DFT results

InGaZnO4 in No. 10, defect pair of interstitial O and Ga-site Si (O_i–Si_Ga), Ga and Zn ordered in rows, charge 0, spin 1/2, about C1 symmetry by HSE (remark: this charge is never the stable one) => sum of Ga atomic spin populations 0.00 electrons, sum of In atomic spin populations 0.00 electrons, sum of O atomic spin populations 1.01 electrons, sum of Si atomic spin populations -0.01 electrons, sum of Zn atomic spin populations 0.01 electrons